Calculated properties

Formula & Symmetry & System & Theory & Remark & Result \\
\hline
NiCu2Al & P4/mmm, no. 123 & - & AM05 & doubtful: it includes the strain energy of another functional's geometry & formation energy -0.3 eV/atom \\
NaTaOCl4 & - & neutral Na vacancy in a sheet, 28-atom cell, from the pure elements & DFT (LDA) & doubtful: it includes the strain energy of another functional's geometry & formation energy 4.7 eV \\
(100)-oriented BaPt4Si4 surface & I4/m, no. 87 & 4.2 Å film & r²SCAN+SOC & doubtful: it includes the strain energy of another functional's geometry & surface energy 1.2 J/m2 \\
Ta3NbMo2 & P4/mmm, no. 123 & neutral missing Mo atom, 24-atom cell & r²SCAN+SOC & - & density of states within about 0.4 eV of the Fermi level 0.974 states/eV per atom \\